{"compound": "Pb₃Hf₂SnO₉", "space_group": "No. 156", "system": "point defect N_O (site 2 of 3), site fraction 1/18", "method": "PBEsol", "total magnetic moment per cell [μ_B]": 1, "maximum local spin moment [μ_B]": 0.593}
{"compound": "Ba₃SiO₅", "space_group": "No. 140", "system": "point defect Re_Si, site fraction 1/4", "method": "rev-vdW-DF2", "total magnetic moment per cell [μ_B]": 1.003, "maximum local spin moment [μ_B]": 0.603}
{"compound": "Ga₂Se₂Te", "space_group": "No. 109", "system": "point defect Ge_Ga, site fraction 1/16", "method": "LDA", "remark": "doubtful", "total magnetic moment per cell [μ_B]": 0.499, "maximum local spin moment [μ_B]": 0.157}
{"compound": "Mg₂SiO₄", "space_group": "No. 164", "system": "point defect Pt_Mg (site 2 of 2), with 12.5% platinum", "method": "PBEsol", "total magnetic moment per cell [μ_B]": 2, "maximum local spin moment [μ_B]": 1.217}
{"compound": "cubic Mo₄GaSe₈", "system": "point defect Zn_Ga, site fraction 1/4", "method": "HSE06", "total magnetic moment per cell [μ_B]": 4.999, "maximum local spin moment [μ_B]": 0.357}
{"compound": "thortveitite-type Ca₂As₂O₇", "system": "point defect Ge_As, site fraction 1/6", "method": "PBEsol", "total magnetic moment per cell [μ_B]": 1, "maximum local spin moment [μ_B]": 0.388}
{"compound": "RuCuAl", "space_group": "No. 216", "system": "point defect Mo_Ru, with 25% molybdenum", "method": "LAK", "remark": "doubtful: the moment doesn't fit the electron count, so bands are partly filled on this k-mesh", "total magnetic moment per cell [μ_B]": 2.386, "maximum local spin moment [μ_B]": 0.987}
{"compound": "Cd2MnSbO6", "space_group": "C2/m", "system": "In substituting for Cd, 1 in 8", "method": "PBEsol", "remark": "not the ground state", "total magnetic moment per cell [μ_B]": 16.93, "maximum local spin moment [μ_B]": 3.502}
{"compound": "RuAl₂", "space_group": "No. 139", "system": "Al-site vanadium, site fraction 1/18", "method": "r²SCAN", "remark": "doubtful: the moment doesn't fit the electron count, so bands are partly filled on this k-mesh", "total magnetic moment per cell [μ_B]": 2.405, "maximum local spin moment [μ_B]": 1.806}
{"compound": "Gd3InO6", "space_group": "Cmc21", "system": "Sn substituting for In, 1 in 4", "method": "HISS", "remark": "doubtful", "total magnetic moment per cell [μ_B]": 85}
{"compound": "H₃CuZnO₃Cl", "space_group": "No. 11", "system": "point defect Va_O[0] (site 1 of 2), 36 atoms/cell", "method": "r2SCAN+D3(BJ)", "total magnetic moment per cell [μ_B]": 2, "maximum local spin moment [μ_B]": 0.693}
{"compound": "Mg₃Se₂Te", "space_group": "No. 9", "system": "point defect As_Se (site 1 of 2), site fraction 1/16", "method": "vdW-DF-cx", "total magnetic moment per cell [μ_B]": 1, "maximum local spin moment [μ_B]": 0.276}
{"compound": "wurtzite-stannite MgCu₂SiSe₄", "system": "point defect Sb_Se (site 1 of 3), site fraction 1/16", "method": "vdW-DF-cx", "remark": "doubtful: the moment doesn't fit the electron count, so bands are partly filled on this k-mesh", "total magnetic moment per cell [μ_B]": 0.749, "maximum local spin moment [μ_B]": 0.231}
{"compound": "NaLiSn2Br6", "space_group": "R3", "system": "Bi substituting for Sn (site 1 of 2), 1 in 6", "method": "r2SCAN+rVV10", "total magnetic moment per cell [μ_B]": 1, "maximum local spin moment [μ_B]": 0.415}
{"compound": "CuInHf2O6", "space_group": "R3", "system": "neutral In-on-Hf antisite (site 1 of 2), 40-atom cell", "method": "r2SCAN+D3(BJ)", "remark": "doubtful", "total magnetic moment per cell [μ_B]": 1}
{"compound": "MgCdZn₄Te₆", "space_group": "No. 1", "system": "point defect Hᵢ[0], 36 atoms/cell", "method": "LDA", "remark": "doubtful: the moment doesn't fit the electron count, so bands are partly filled on this k-mesh", "total magnetic moment per cell [μ_B]": 0.889, "maximum local spin moment [μ_B]": 0.313}
{"compound": "ReOCl₄", "space_group": "No. 79", "system": "point defect P_O, site fraction 1/5", "method": "LDA", "total magnetic moment per cell [μ_B]": 4, "maximum local spin moment [μ_B]": 0.631}
{"compound": "ordered Ga₀.₁₂₅Al₀.₈₇₅N", "space_group": "No. 38", "system": "point defect Va_Al[0] (site 3 of 5), 48 atoms/cell", "method": "r²SCAN", "remark": "doubtful", "total magnetic moment per cell [μ_B]": 0.998}
{"compound": "La₂Co₃RuGe₄", "space_group": "No. 115", "system": "point defect Va_Ge[0] (next to 2 Co and 2 Ru), 30 atoms/cell", "method": "r2SCAN+rVV10", "remark": "doubtful", "total magnetic moment per cell [μ_B]": 4.843}
{"compound": "BiInMn2O6", "space_group": "R3", "system": "Fe substituting for Mn (site 1 of 2), 1 in 8", "method": "r²SCAN", "total magnetic moment per cell [μ_B]": 33, "maximum local spin moment [μ_B]": 3.997}
{"compound": "CuSn₂GaO₄", "space_group": "No. 12", "system": "point defect Cu_Sn[0], 32 atoms/cell", "method": "BEEF-vdW", "total magnetic moment per cell [μ_B]": 0.996, "maximum local spin moment [μ_B]": 0.472}
{"compound": "ZrGe₂O₆", "space_group": "No. 15", "system": "point defect La_Zr, site fraction 1/4", "method": "rev-vdW-DF2", "total magnetic moment per cell [μ_B]": 1, "maximum local spin moment [μ_B]": 0.204}
{"compound": "Cs₂LiIrBr₆", "space_group": "No. 164", "system": "point defect Se_Br, site fraction 1/18", "method": "r²SCAN", "total magnetic moment per cell [μ_B]": 1, "maximum local spin moment [μ_B]": 0.400}
{"compound": "Pb₈SSe₆Te", "space_group": "No. 65", "system": "point defect Te_Pb[0] (next to 6 Se), 32 atoms/cell", "method": "PBEsol", "remark": "doubtful", "total magnetic moment per cell [μ_B]": 0.325, "maximum local spin moment [μ_B]": 0.107}
{"compound": "KInCl3", "space_group": "R-3", "system": "Pb substituting for In (site 2 of 2), 25% Pb", "method": "r2SCAN+rVV10", "total magnetic moment per cell [μ_B]": 1, "maximum local spin moment [μ_B]": 0.325}
{"compound": "CdSnZn2Te4", "space_group": "I-4", "system": "Ga substituting for Cd, 1 in 4", "method": "LDA", "remark": "doubtful", "total magnetic moment per cell [μ_B]": 0.490, "maximum local spin moment [μ_B]": 0.125}
{"compound": "Cs₂Hg₃Se₄", "space_group": "No. 12", "system": "point defect Au_Hg (next to 4 Se), site fraction 1/12", "method": "PBEsol0", "total magnetic moment per cell [μ_B]": 1, "maximum local spin moment [μ_B]": 0.200}
{"compound": "RbBeCl₃", "space_group": "No. 12", "system": "point defect Hᵢ[0], 30 atoms/cell", "method": "rev-vdW-DF2", "total magnetic moment per cell [μ_B]": 1}
{"compound": "ZrTiGe₂O₈", "space_group": "No. 8", "system": "point defect Hᵢ[0], 36 atoms/cell", "method": "r²SCAN", "total magnetic moment per cell [μ_B]": 1, "maximum local spin moment [μ_B]": 0.565}
{"compound": "AlVO₄", "space_group": "No. 216", "system": "point defect Ge_Al, site fraction 1/8", "method": "HLE16", "total magnetic moment per cell [μ_B]": 1, "maximum local spin moment [μ_B]": 0.338}
{"compound": "OsClBr3", "space_group": "Cc", "system": "neutral Os vacancy, 30-atom cell", "method": "r²SCAN", "total magnetic moment per cell [μ_B]": 12, "maximum local spin moment [μ_B]": 1.605}
{"compound": "Na₃Ca₂TaO₆", "space_group": "No. 70", "system": "point defect N_O (site 1 of 2), site fraction 1/12", "method": "r²SCAN", "total magnetic moment per cell [μ_B]": 1, "maximum local spin moment [μ_B]": 0.695}